Calculated properties

Compound; Space group; Case; Functional; Remark; Energy of substitution [eV]
SrAg2Te2; I4/mmm; arsenic dopant on a tellurium site, 1-in-18 replacement; r²SCAN; -; 1.3
Ga8Te2Se5S; P1; arsenic dopant on a tellurium site (site 2 of 2), 1-in-4 replacement; LDA; doubtful: it includes the strain energy of another functional's geometry; 0.6
Ca4SeTe3; Cmmm; As substituting for Se, 1 in 4; HSE06; -; 3.1
MnFeSi2; Fm-3m; rhenium dopant on a manganese site, 1-in-8 replacement; PBEsol; -; 1.1
InGa5N2As4; Pm; bismuth dopant on an arsenic site (site 3 of 4), 1-in-8 replacement; HSE06; doubtful: it includes the strain energy of another functional's geometry; 1.5
Ga7As5Sb2; Cm; silicon dopant on an antimony site (site 1 of 2), 1-in-6 replacement; r2SCAN+SOC; doubtful: it includes the strain energy of another functional's geometry; 0.5
Cr5BSi3; P63/mcm; niobium dopant on a chromium site (8-fold site), 1-in-20 replacement; r²SCAN; doubtful; 0.7
V2Se3; Cm; titanium dopant on a vanadium site (site 2 of 3), 1-in-12 replacement; vdW-DF2; doubtful: it includes the strain energy of another functional's geometry; -3.2
InGaAl2P4; Amm2; lead dopant on an indium site, 1-in-4 replacement; LDA; doubtful: it includes the strain energy of another functional's geometry; 1.7
Hf3Ge2; P4/mbm; lanthanum dopant on a hafnium site (4-fold site), 1-in-18 replacement; SevenNet-0 (machine-learned potential); -; 0.9
Ti3Cu2Ga; P4/mmm; mercury dopant on a gallium site, 1-in-4 replacement; LDA; doubtful: it includes the strain energy of another functional's geometry; 1.1
MoVSe2Te2; P3m1; Ga substituting for Mo, 1 in 4; r2SCAN+rVV10; doubtful; 2.6
MgSc3Pt2; Pmc21; Ti substituting for Sc (site 1 of 3), 1 in 12; r2SCAN+SOC; -; 0.9
Ag2Cu3; P42/m; iron dopant on a copper site (next to 6 Ag and 6 Cu), 1-in-18 replacement; PBEsol; -; 1.0
stannite copper zinc tin sulphide; -; hafnium dopant on a tin site, 1-in-4 replacement; HSE06; -; -2.9
KSe; P-62m; Rb substituting for K (site 1 of 2), 1 in 18; MACE-MPA-0+D3(BJ) (machine-learned potential); -; 0.1
Cd5S3Se2; Cm; Te substituting for S (site 1 of 2), 1 in 9; MS-B86bl; doubtful: it includes the strain energy of another functional's geometry; 0.4
SrSnO3 (strontium tin oxide); Imma; vanadium dopant on a tin site, 1-in-6 replacement; PBEsol; -; -1.8
NbPtCu4; F-43m; gold dopant on a copper site, 1-in-16 replacement; r²SCAN; -; 0.6
RuSn2; I4/mcm; manganese dopant on a ruthenium site, 1-in-8 replacement; PBEsol; -; 0.3
A15 Nb3Si; -; palladium dopant on a silicon site, 1-in-8 replacement; rVV10; doubtful: it includes the strain energy of another functional's geometry; 0.6
Pt3Al; P4/mbm; beryllium dopant on a platinum site (site 3 of 3), 1-in-24 replacement; PBEsol; -; -0.2
Na2InRhO4; P2/m; lead dopant on a sodium site (site 1 of 2), 1-in-8 replacement; r2SCAN+rVV10; -; 3.5
Zr5Si3; Fmmm; germanium dopant on a silicon site (9-fold site), 1-in-12 replacement; r²SCAN; -; 0.2
Mn3Al10; P63/mmc; Si substituting for Al (13-fold site), 1 in 20; PBEsol; -; 0.3
Zr5Te4; I4/m; nitrogen dopant on a tellurium site, 1-in-12 replacement; MACE-MPA-0 (machine-learned potential); -; 0.5
MgO2 (magnesium dioxide); Pa-3; cadmium dopant on a magnesium site, 1-in-16 replacement; SevenNet-l3i5 (machine-learned potential); -; 3.7
C15 ZrCo2; -; lanthanum dopant on a zirconium site, 1-in-8 replacement; r2SCAN+rVV10; -; 1.5
Sc3In2GaN6; P-3m1; carbon dopant on a nitrogen site (next to 3 Ga and 3 In), 1-in-18 replacement; BEEF-vdW; doubtful: it includes the strain energy of another functional's geometry; 2.7
Nb3Mo; Fm-3m; vanadium dopant on a molybdenum site, 1-in-8 replacement; PBEsol; -; 0.4
CaGeO3 perovskite; Pnma; Pt substituting for Ca, 1 in 8; rev-vdW-DF2; doubtful: it includes the strain energy of another functional's geometry; 8.6
La2Hf3O9; I23; indium dopant on a hafnium site, 1-in-6 replacement; HSE06; doubtful: it includes the strain energy of another functional's geometry; 8.5